Calculated properties

[r²SCAN+rVV10] H-covered InN(0001), reaction In(CH3)3(g) + H* → In(CH3)2* + CH4(g) (exchange with a surface group; the molecule's C atom bonds to the surface group's H atom, and the rest of the molecule stays on the surface) at a surface In atom, H on three top atoms in four, 1.30 nm² cell (remark: a carrier lies partly on the slab's underside; other bonds change too): zero-point correction to the activation barrier (from the start of the path) = -0.08 eV, zero-point correction to the transition-state energy (relative to the separated reactants) = 0.00 eV
[r2SCAN] H-terminated Si(111) (one H per surface Si) after addition of 3.5 HF per nm², recoil ejection of F from the surface, F recoil perpendicular to and away from the surface, site 0.28 Å below the outermost atom, 1 F–Si surface bond, cell area 1.15 nm², 0 K: length of its F-Si bond to the surface (before the kick) = 1.59 Å, Bader charge of the kicked F (before the kick) = -0.84 e
[HSE06-D3(BJ)//r²SCAN+rVV10] unpassivated clean GaAs(110) surface, reaction Te(C2H5)2(g) → TeC2H5* + C2H5* (dissociative adsorption; TeC2H5 goes to the Ga atom and C2H5 to the As atom) at two bonded surface atoms (bare Ga and bare As), 1.35 nm² supercell (remark: r2SCAN+rVV10 missed its lab check on barriers): activation barrier (from the adsorbed state) = 1.98 eV, transition-state energy (relative to the separated reactants) = 0.33 eV, reverse barrier = 2.25 eV
[harmonic transition-state theory on RPBE//rev-vdW-DF2] elementary step C2H5* + * → CH3CH* + H* on Ir(100): log10 of the forward rate constant in s⁻¹ (200 °C) = 11.3, log10 of the forward rate constant in s⁻¹ (300 °C) = 11.5, log10 of the forward rate constant in s⁻¹ (400 °C) = 11.7, log10 of the backward rate constant in s⁻¹ (300 °C, per site at unit coverages) = 7.8
[LAK on r²SCAN geometries] a-InGaO (In:Ga = 1:5), O atom (bonded to 3 Ga; 3.67 Å from the defect) at interstitial H (charge -1; as a hydroxyl; nearest metals Ga at 2.6 Å, In at 2.7 Å, Ga at 2.8 Å, Ga at 2.9 Å and Ga at 3.2 Å) (remark: such values missed their lab check; a learned potential made the glass; metals trap two of the electrons, and in HSE06 such forms are almost never as stable as charge +1; includes a lasting rearrangement of the glass): quadrupole coupling C_Q of ¹⁷O = 4.07 MHz
[optB88-vdW on rev-vdW-DF2 geometries] bare Rh(111), ordered monolayer of the thiol C11H24OS (R-SH → RS* + ½ H2, R = 11-hydroxyundecyl), 4.6 molecules per nm², 2 per cell (remark: this kind of calculation missed its lab check; such changes were mostly too negative; noisy by about 0.05 eV): change in work function on coating = -2.29 eV
[HSE06] O vacancy in the interfacial region between an amorphous Al2O3 film and the ZnO(11-20) substrate, 4.2 Å inside amorphous Al2O3 from interface 2, site coordinated by 3 Al, Fermi level at the valence band maximum of ZnO, relative to O2 molecules (remark: one site in one model; not converged with the cell's size; a lower structure may be missing; not checked against measurements): formation energy (charge +2) = -1.22 eV
[rev-vdW-DF2] atomic H adsorbed on Si-terminated NiSi2(111) precovered with 8.7 Cl per nm², 1.15 nm² cell (remark: the surface itself rearranges): net Bader charge on the adsorbate = -0.51 e, work function change on adsorption = -0.09 eV, highest harmonic wavenumber of the adsorbate = 1537 cm-1
[r²SCAN+rVV10 on rescaled rev-vdW-DF2 geometries] Zr substituting for one Ta atom at a depth of 3.3 Å in Si-terminated TaSi2(10-12) (remark: the same calculation in rev-vdW-DF2 missed its lab check on pure metals): substitution energy (Zr taken from solid Zr, Ta returned to solid Ta) = -0.12 eV, segregation energy (from the like site 4.2 Å deep, negative if this site is favored) = -0.14 eV
[HSE06-D3(BJ)//r²SCAN+rVV10] α-cristobalite SiO2(101) surface with 4.9 single silanol groups/nm², reaction OH* + tBuOH → OtBu* + H2O (surface group's replacement), cell area 1.63 nm²: calculated gap of the thin slab with its surface states (before the step) = 7.75 eV, highest occupied level of the slab (before the step, relative to vacuum) = -9.19 eV, lowest unoccupied level of the slab (before the step, relative to vacuum) = -1.44 eV, calculated gap of the thin slab with its surface states (at the transition state) = 7.21 eV, calculated gap of the thin slab with its surface states (after the step, with any gaseous product gone) = 7.07 eV, highest occupied level of the slab (after the step, with any gaseous product gone, relative to vacuum) = -8.21 eV
[r2SCAN] amorphous oxide with a metal composition of In:Ga:Zn = 1:3:6, Ga atom (bonded to 4 O; 3.07 Å from the defect) (the lower in shift of 2 such) at an O vacancy (charge +2; the missing O was bonded to 1 Ga and 2 Zn; nearest metals Zn at 2.3 Å, Zn at 2.4 Å, Zn at 2.9 Å, Ga at 3.0 Å and Ga at 3.1 Å) (remark: not checked against measurements; a learned potential made the glass; includes a lasting rearrangement of the glass; without the cell's charged background, about 0.2 eV higher per unit of positive charge; with the core hole its sign may differ): initial-state Ga 1s binding-energy shift (relative to its element's mean in the defect-free film) = -0.43 eV, initial-state Ga 1s binding-energy shift (relative to the same atom without the defect) = -0.01 eV
[HSE06-D3(BJ)//r²SCAN+rVV10 with a CCSD(T) cluster correction] β-Si3N4(0001) surface with 6.0 NH2/nm² and 6.0 NH/nm², reaction N-SiCl3* + NH2 → N-SiCl2(NH2)* + Cl (ligand's substitution by a radical; following N-H* + SiCl4 → N-SiCl3* + HCl; the grafted Si is bonded to one NH of the surface), 1.50 nm² supercell (remark: not checked against measurements; its electronic state is in doubt): activation barrier (from the start of the path) = 0.42 eV, transition-state energy (relative to the separated reactants) = 0.13 eV
[r2SCAN] a-InZnO (In:Zn = 1:1), Zn atom (bonded to 4 O; to 5 O without the defect; 2.15 Å from the defect) at an O vacancy with one H 2.3 Å away (charge -1; as H on metal; the missing O was bonded to 1 In and 3 Zn; the metals nearest to the vacant site are In at 1.9 Å, Zn at 2.0 Å, Zn at 2.2 Å, Zn at 2.2 Å and In at 3.0 Å) (remark: such values missed their lab check; a learned potential made the glass; it may ionize in a larger cell; metals trap two of the electrons, and in HSE06 such forms are almost never as stable as charge +1; the sign means little, as η is near 1): quadrupole coupling C_Q of ⁶⁷Zn = 26.5 MHz, field-gradient asymmetry η = 0.98
[optB88-vdW//rev-vdW-DF2] Hf(CH3NCH2)(N(CH3)2)2Cp adsorbed on Hf/N-terminated HfN(100) (remark: the same calculation in rev-vdW-DF2 missed its lab check; some starts fell apart, so it may be short-lived): formation energy (against Hf(s), CH4(g), NH3(g) and H2(g)) = 5.62 eV
[HSE06 on r²SCAN geometries] a-GaZnO (Ga:Zn = 1:1), O atom (bonded to 2 Ga and 1 Zn; 3.18 Å from the defect) at an O vacancy holding one H (charge -1; as H on metal; the missing O was bonded to 2 Ga and 1 Zn; nearest metals Zn at 1.7 Å, Ga at 1.7 Å, Ga at 2.1 Å, Zn at 3.4 Å and Ga at 3.5 Å) (remark: such values missed their lab check; a learned potential made the glass; metals trap two of the electrons): quadrupole coupling C_Q of ¹⁷O = 3.32 MHz
[r²SCAN on HSE06 geometries] rock salt MgO, Fe-on-Mg substitution, charge +2, spin 2, about D4h symmetry, nucleus: O with 1 Fe at 2.09 Å and 5 Mg at 2.11 to 2.16 Å, 2.09 Å from the atom with the most spin, mean of 2 alike (remark: in a test radical the isotropic part was over 25% off the all-electron value): isotropic ¹⁷O hyperfine coupling a = -16.5 MHz, axial ¹⁷O hyperfine coupling b (A∥ = a + 2b) = -4.62 MHz